{"formula": "Al adatom on a free-standing GaSe monolayer containing a single top-layer Se vacancy", "case": "adatom site after deposition from below", "xc": "r2SCAN+rVV10", "remark": "this method missed its lab check", "out-of-plane position relative to the sheet center plane [Å]": -4.32}